Computed values

Task: estimate the HSE06 result for pyrite-type CdSe2 (Pa-3).
Answer: theoretical least direct gap 1.72 eV

Task: estimate the HSE06+D3 result for InBiTeSe$_2$ (#186).
Answer: theoretical least direct gap 0.98 eV, density 7.42 g/cm³ and energy above competing phases 11 meV/atom

Q: What does r²SCAN give for Ca$_3$SbH$_9$B$_2$ (#31) (NSP calculation)?
A: The theoretical least direct gap is 2.12 eV.

Task: estimate the HSE06 result for V$_3$K$_5$F$_{20}$ (#12).
Answer: theoretical least direct gap 3.21 eV

Q: What does HSE06 give for PdCs$_2$I$_4$ (#123)?
A: The theoretical least direct gap is 2.27 eV.

Task: estimate the HSE06 result for CrO$_3$ (#63).
Answer: theoretical least direct gap 2.73 eV
Measurements on CrO3 (Ama2) find an optical gap of 2.0 eV (crystalline).

Q: What does HSE06 give for Na$_6$HS$_2$F (#225)?
A: The theoretical least direct gap is 4.83 eV.

Q: What does HSE06 give for PbS (#63)?
A: The theoretical least direct gap is 1.68 eV.
Measurements on PbS (rocksalt, Fm-3m) find a smallest direct gap of 0.41 eV (300 K, direct).